Simulation summary

- CaLaCu4 (space group Immm): r2SCAN formation energy -0.14 eV per atom
- orthorhombic Al1 Si1 Zr2 (space group Amm2, no. 38): r2SCAN formation energy -0.78 eV per atom
- Lu (space group P63/mmc), no spin: r2SCAN+rVV10 formation energy 0.02 eV per atom
- tetragonal Mn2 Ni1 Pt1 Sb2 (space group I-42d, no. 122): r2SCAN formation energy -0.48 eV per atom
- V7Ga (space group F4132): r2SCAN formation energy -0.15 eV per atom
- monoclinic F5 Sr2 (space group C2/m, no. 12): HSEsol formation energy -3.49 eV per atom
- Mn2Ru4GaGe (space group R-3m): r2SCAN formation energy -0.36 eV per atom
- monoclinic Ba1 O8 V4 (space group C2/m, no. 12): r2SCAN+U formation energy -2.61 eV per atom
- tetragonal In3 Pt12 Ti1 (space group P4/mmm, no. 123): r2SCAN formation energy -0.58 eV per atom
- rhombohedral O3 Ti1 V1 (space group R3c, no. 161): r2SCAN formation energy -2.98 eV per atom
- rhombohedral Ho3 O6 Sc1 (space group R-3, no. 148): r2SCAN formation energy -3.93 eV per atom
- triclinic Bi1 C16 Nb8 Ta7 (space group P-1, no. 2): r2SCAN formation energy -0.43 eV per atom
- orthorhombic Ba1 Cu1 Sc1 Se3 (space group Cmcm, no. 63): r2SCAN+rVV10 formation energy -1.75 eV per atom
- orthorhombic Ir2 Si1 Zr1 (space group Pnma, no. 62): r2SCAN formation energy -1.00 eV per atom
- cubic Ag1 In1 Sc2 (space group Fm-3m, no. 225): r2SCAN formation energy -0.43 eV per atom
- trigonal N1 Ta1 Ti1 (space group P3m1, no. 156): r2SCAN formation energy -1.27 eV per atom